Computed values

Within r2SCAN, a (100) film of Rb2PBr5 (about 12 Å thick (on the ordered crystal's own axes), with Cl for the outermost Br) is found to have a valence band maximum below the vacuum level of 5.67 eV.
Experimentally, V2O4 (P21/c) has a formation enthalpy of -342 kcal/mol (298 K). Within LDA, VO2 (space group I4/m) (remark: doubtful: it includes the strain energy of another functional's geometry) is found to have an E_form of -2.74 eV per atom.
Ge_Co in B2 CoAl (space group Pm-3m) (substitution level 1/16) was studied in SCAN, where its density of states N(E) averaged over approximately E_F ± 0.4 eV equals 0.367 states/eV per atom, its degree of spin polarisation around E_F equals 29.48 %, its total magnetization of the cell equals 7.628 μ_B and its largest single-site spin moment (m_max) equals 0.850 μ_B.
A (001) slab of Ba2IrO4 (space group I4/mmm) (13.2 Å thick layer) was studied in LDA (remark: doubtful: it includes the strain energy of another functional's geometry), where its specific surface energy equals 0.60 J m-2.